Simulation summary

formula  case  method  remark  result
clean TiN(100)  reaction [C2H5S2]* + MoCl5 → Cl* + [C2H5S2]MoCl4* at a full inhibitor layer of 1,2-ethanedithiol (bound by ethanedithiol → C2H5S2* + ½ H2; 3.4 per nm²), surface cell area 1.78 nm², p = 10 Pa  transition-state theory on r2SCAN+rVV10  not checked against measurements; its electronic state is in doubt; the adsorbed precursor is ionized, so this holds only at about one per cell; the product can fall back, so it assumes a further step that takes 1 s; the reference layer relaxed to a lower form; with estimated vibrations  log10 of the net rate per site in s⁻¹ at 250 °C, ignoring competing reactions -1.3; log10 of the net rate per site in s⁻¹ at 400 °C, ignoring competing reactions -1.5; log10 of the net rate per site in s⁻¹ at 550 °C, ignoring competing reactions -3.1
clean tungsten (110) surface  reaction C8H20NSi* + H2O → SiMe2(nBu)(NMe2) + OH* at a full inhibitor layer of butyl(dimethylamino)dimethylsilane (bound by SiMe2(nBu)(NMe2) → SiC8H20N* + ½ H2; 2.0 per nm²), lateral cell area: 1.48 nm²  RPBE//r2SCAN+rVV10  r2SCAN+rVV10 missed its lab check on layers' densities and losses  reaction energy to the adsorbed products, relative to the separated reactants -0.55 eV; reaction energy from the separated reactants to the separated products -2.03 eV; gaseous product desorption energy -1.49 eV
clean rhodium (111) surface  reaction [C5H14NSi]* + Hf(NMe2)4 → NMe2* + [C5H14NSi]Hf(NMe2)3* (Hf(NMe2)4 = tetrakis(dimethylamido)hafnium) at a full inhibitor layer of (dimethylamino)trimethylsilane (bound by SiMe3(NMe2) → SiC5H14N* + ½ H2; 2.0 per nm²), surface cell area 0.99 nm², p = 10 Pa  transition-state theory on optB88-vdW//r2SCAN+rVV10  not checked against measurements; from a constrained structure, not a true saddle; its electronic state is in doubt; r2SCAN+rVV10's magnetism here may be an artefact; the final products' energy is unknown; with estimated vibrations  log10 of the net rate per site in s⁻¹ at 150 °C, ignoring competing reactions -39.7; log10 of the net rate per site in s⁻¹ at 250 °C, ignoring competing reactions -33.4; log10 of the net rate per site in s⁻¹ at 350 °C, ignoring competing reactions -29.1
clean ruthenium (0001) surface  reaction Hf(NMe2)4 → C8H23HfN4* + H* (by C-H scission; Hf(NMe2)4 = tetrakis(dimethylamido)hafnium) at a full inhibitor layer of butyltrihydroxysilane (bound by Si(nBu)(OH)3 → SiC4H11O3* + ½ H2; 5.1 per nm²), lateral cell area: 1.57 nm²  r2SCAN+rVV10  not checked against measurements; from a constrained structure, not a true saddle  saddle-point energy relative to the isolated reactants 5.76 eV; activation energy Ea referenced to the adsorbed state 6.43 eV; ΔETS, inhibited minus uninhibited surface, each at its best site 9.33 eV
OH-terminated monoclinic HfO2(-111) (2.3 terminal and 2.3 bridging OH nm⁻²)  tricarbonyl(2,3-dimethylbutadiene)ruthenium adsorbed, lateral cell area: 1.31 nm²  transition-state theory on r2SCAN+rVV10  not checked against measurements  Arrhenius activation energy Ea,des for desorption of the intact molecule, T = 250 °C 1.02 eV; log₁₀ of the Arrhenius prefactor for desorption of the intact molecule, in s⁻¹, at 250 °C 18.9; log10 of the molecular desorption rate constant in s⁻¹ at 150 °C 6.7; log10 of the molecular desorption rate constant in s⁻¹ at 250 °C 9.1; log10 of the molecular desorption rate constant in s⁻¹ at 350 °C 10.6; log10 of the molecular desorption rate constant in s⁻¹ at 450 °C 11.7
clean copper (111) surface  reaction [C6H5FN]* + HfCl4 → Cl* + [C6H5FN]HfCl3 at a full inhibitor layer of FC6H4NH2 (bound by FC6H4NH2 → C6H5NF* + ½ H2; 5.4 per nm²), less one molecule per cell,, surface cell area 1.48 nm², p = 10 Pa  transition-state theory on optB88-vdW//r2SCAN+rVV10  not checked against measurements; a lower path may exist; from a constrained structure, not a true saddle; the separated products may be too high; the top may be a constrained point on the way into the layer; with estimated vibrations  log10 of the net rate per site in s⁻¹ at 150 °C, ignoring competing reactions -12.2; log10 of the net rate per site in s⁻¹ at 250 °C, ignoring competing reactions -9.8; log10 of the net rate per site in s⁻¹ at 350 °C, ignoring competing reactions -8.1
a-SiO2 with a surface OH coverage of 4.1 per nm²  reaction OH* + Si(OH)(OtBu)3 → C12H27O4Si* + H2O (Si(OH)(OtBu)3 = tris(tert-butoxy)(hydroxy)silane) at a full inhibitor layer of (dimethylamino)trimethylsilane (bound by SiMe3(NMe2) + H* → SiC3H9* + C2H7N; 2.8 per nm²), less one molecule per cell,, surface cell area 1.45 nm², p = 10 Pa  transition-state theory on ωB97M-V//r2SCAN+rVV10  not checked against measurements; one patch of a glass that a learned potential made; the slab has a lower form; with estimated vibrations  log10 of the net rate per site in s⁻¹ at 150 °C, ignoring competing reactions -9.4; log10 of the net rate per site in s⁻¹ at 250 °C, ignoring competing reactions -8.2; log10 of the net rate per site in s⁻¹ at 350 °C, ignoring competing reactions -7.4
native oxide of molybdenum, modeled as amorphous MoO3 with 4.1 OH per nm²  reaction Hf(MeCp)2Me2 → C14H19Hf* + H* (by C-H scission; Hf(MeCp)2Me2 = dimethylbis(methylcyclopentadienyl)hafnium), surface cell area 1.46 nm², p = 10 Pa  transition-state theory on optB88-vdW//r2SCAN+rVV10  r2SCAN+rVV10 missed its lab check on sticking probabilities; a higher saddle may lie on the way; an unconfirmed saddle; an upper limit; one patch of a glass that a learned potential made; with estimated vibrations  log10 of the first-order rate constant for reaction of the adsorbed species, in s⁻¹, at 250 °C -4.2
amorphous TiO2 with an OH density of 4.1 nm⁻² and an adsorbed O-Ru(dmpd)* left by O-H* + Ru(dmpd)2 with loss of Hdmpd  reaction Ru(dmpd)* + H2 → RuH(dmpd)* + H* (with that H on an atom that held the fragment), lateral cell area: 1.46 nm²  r2SCAN+rVV10  not checked against measurements; one patch of a glass that a learned potential made; the precursor's own reaction is doubtful  activation energy Ea referenced to the adsorbed state 0.57 eV; saddle-point energy relative to the isolated reactants 0.10 eV; reaction energy to the adsorbed products, relative to the separated reactants -0.66 eV
NH2/H-terminated Si(100)-(2×1) (one of each per dimer, all NH2 on the same side of the dimer row)  reaction N-H* + Hf(NEtMe)4 → N-Hf(NEtMe)3* + HNEtMe (Hf(NEtMe)4 = tetrakis(ethylmethylamido)hafnium), lateral cell area: 1.18 nm²  r2SCAN+rVV10  crowded by its periodic images  dTS(H–N) of the bond formed in the reaction 1.37 Å; dTS(Hf–N) of the bond formed in the reaction 2.37 Å; dTS(N–H) of the bond cleaved in the reaction 1.25 Å; dTS(Hf–N) of the bond cleaved in the reaction 2.24 Å; lower limit of the transition-state imaginary frequency 1130 1/cm; zero-point vibrational energy (ZPVE) correction to the transition-state energy vs separated reactants -0.03 eV